SevenNet-l3i5 (machine-learned potential) run on Zr₄Ti₄Ag₃Au (space group I4mm, no. 107) finished: shear modulus (Hill average) = 31.55 GPa, Young's modulus (Hill average) = 86.63 GPa, elastic constant C11 = 161.8 GPa, elastic constant C12 = 74.25 GPa, elastic constant C13 = 96.76 GPa, elastic constant C33 = 167.8 GPa
MACE-MPA-0 (machine-learned potential) run on β-Cr2N (space group P-31m) finished: shear modulus (Hill average) = 110.7 GPa, Young's modulus (Hill average) = 291.4 GPa, elastic constant C11 = 378.4 GPa, elastic constant C12 = 186.5 GPa, elastic constant C13 = 215.0 GPa, elastic constant C33 = 400.1 GPa; vs measured: Young's modulus = 313.8 GPa (hexagonal)
PET-MAD-S 1.6 (machine-learned potential) run on Y₂AuZn (space group Fm-3m, no. 225) finished: shear modulus (Hill average) = 30.35 GPa, Young's modulus (Hill average) = 80.13 GPa, elastic constant C11 = 105.1 GPa, elastic constant C12 = 58.83 GPa, elastic constant C44 = 36.38 GPa, Poisson's ratio (Hill average) = 0.320
SevenNet-l3i5 (machine-learned potential) run on Sr2Li2CoO2Se2 (space group I4/mmm) (remark: doubtful: it relaxed to a cell whose proportions differ from the given one's by over 8%) finished: shear modulus (Hill average) = 33.10 GPa, Young's modulus (Hill average) = 84.83 GPa, elastic constant C11 = 121.9 GPa, elastic constant C12 = 61.10 GPa, elastic constant C13 = 41.60 GPa, elastic constant C33 = 75.54 GPa
MACE-MPA-0 (machine-learned potential) run on TiPtRu2Si4 (space group Pm) finished: shear modulus (Hill average) = 71.40 GPa, Young's modulus (Hill average) = 186.5 GPa, Poisson's ratio (Hill average) = 0.306, longitudinal speed of sound in a polycrystal = 5.654 km/s, transverse speed of sound in a polycrystal = 2.989 km/s, elastic Debye temperature = 408.2 K
SevenNet-l3i5 (machine-learned potential) run on Zr8Co6PdPt (space group P2/m) (remark: doubtful: it relaxed to a cell whose proportions differ from the given one's by over 8%) finished: shear modulus (Hill average) = 26.63 GPa, Young's modulus (Hill average) = 75.37 GPa, Poisson's ratio (Hill average) = 0.415, longitudinal speed of sound in a polycrystal = 4.654 km/s, transverse speed of sound in a polycrystal = 1.776 km/s, elastic Debye temperature = 233.2 K
vdW-DF3-opt1 run on Cs₂AgAuSe₂ (space group P-6m2, no. 187) finished: shear modulus (Hill average) = 16.57 GPa, Young's modulus (Hill average) = 42.92 GPa, elastic constant C11 = 74.29 GPa, elastic constant C12 = 42.89 GPa, elastic constant C13 = 15.61 GPa, elastic constant C33 = 42.72 GPa
SevenNet-l3i5 (machine-learned potential) run on BaSr2MgTe4 (space group P-1) finished: shear modulus (Hill average) = 14.52 GPa, Young's modulus (Hill average) = 37.95 GPa, highest zone-centre vibration of the computed cell = 158.6 cm⁻¹, energy relative to the P2/m order with 46% unlike pairs = -20.42 meV/atom, Poisson's ratio (Hill average) = 0.307, longitudinal speed of sound in a polycrystal = 3.297 km/s